Computed values

crystal & method & remark & result \\
\hline
single Mg adatom at a B-type step on Mg(0001) & transition-state theory on PBEsol with r2SCAN+rVV10's prefactor & the same calculation in r2SCAN+rVV10 missed its lab check on barriers; the prefactor is assumed, and may be tenfold off; only a scale, as the barrier is under 3 kT & exchange rate per path for step descent at 25 °C 1.3e+12 s⁻¹; exchange rate per path for step descent at 100 °C 1.3e+12 s⁻¹; exchange rate per path for step descent at 250 °C 1.4e+12 s⁻¹; exchange rate per path for step descent at 400 °C 1.4e+12 s⁻¹ \\
lone Ti adatom at a square-microfaceted A step on Pd(111) & transition-state theory on RPBE with PBEsol's prefactor & the same calculation in r2SCAN+rVV10 missed its lab check on barriers; the adatom is metastable, as it's lower once it enters or rearranges the surface; the program warned about an electronic state; the slab's magnetism may be an artefact; the prefactor is assumed, and may be tenfold off & exchange rate per path for step descent at 25 °C 1.7e+09 s⁻¹; exchange rate per path for step descent at 100 °C 8e+09 s⁻¹; exchange rate per path for step descent at 250 °C 4.8e+10 s⁻¹; exchange rate per path for step descent at 400 °C 1.3e+11 s⁻¹ \\
a single Cu adatom at an A step (with a square microfacet) of Au(111) & transition-state theory on r2SCAN+rVV10 & this method missed its lab check on barriers; the prefactor is assumed, and may be tenfold off; only a scale, as the barrier is under 3 kT & exchange rate per path for step descent at 250 °C 1.2e+11 s⁻¹; exchange rate per path for step descent at 400 °C 2.3e+11 s⁻¹ \\
single Rh adatom at an A-type step on Rh(111) with 50% Sn in the edge row, at every other site & transition-state theory on r2SCAN+rVV10 with PBEsol's prefactor & this method missed its lab check on barriers; the slab's magnetism may be an artefact; the added element's arrangement is assumed; the prefactor is assumed, and may be tenfold off & exchange rate per path for step descent at 25 °C 2e+10 s⁻¹; exchange rate per path for step descent at 100 °C 5.9e+10 s⁻¹; exchange rate per path for step descent at 250 °C 2e+11 s⁻¹ \\
adsorbed Sb monomer at a type-B step (triangular microfacet) on Hf(0001) & transition-state theory on r2SCAN+rVV10 with PBEsol's prefactor & this method missed its lab check on barriers; the program warned about an electronic state; the slab's magnetism may be an artefact; the prefactor is assumed, and may be tenfold off & exchange rate per path for step descent at 25 °C 2.2e+10 s⁻¹; exchange rate per path for step descent at 100 °C 5.2e+10 s⁻¹ \\
a single Sb adatom at an A step (with a square microfacet) of Re(0001) & transition-state theory on PBEsol with r2SCAN+rVV10's prefactor & the same calculation in r2SCAN+rVV10 missed its lab check on barriers; the prefactor is assumed, and may be tenfold off & exchange rate per path for step descent at 25 °C 0.26 s⁻¹; exchange rate per path for step descent at 100 °C 92 s⁻¹; exchange rate per path for step descent at 250 °C 75000 s⁻¹; exchange rate per path for step descent at 400 °C 3.1e+06 s⁻¹ \\
lone Cr adatom at a square-microfaceted A step on Co(0001) & transition-state theory on r2SCAN+rVV10 with RPBE's prefactor & this method missed its lab check on barriers; functionals disagree on its spin; the prefactor is assumed, and may be tenfold off & exchange rate per path for step descent at 25 °C 540000 s⁻¹; exchange rate per path for step descent at 100 °C 1.1e+07 s⁻¹; exchange rate per path for step descent at 250 °C 3.5e+08 s⁻¹; exchange rate per path for step descent at 400 °C 2.4e+09 s⁻¹ \\
lone Ag adatom at a square-microfaceted A step on Al(111) & transition-state theory on RPBE with r2SCAN+rVV10's prefactor & the same calculation in r2SCAN+rVV10 missed its lab check on barriers; the prefactor is assumed, and may be tenfold off; only a scale, as the barrier is under 3 kT & exchange rate per path for step descent at 250 °C 1.3e+11 s⁻¹; exchange rate per path for step descent at 400 °C 2.2e+11 s⁻¹ \\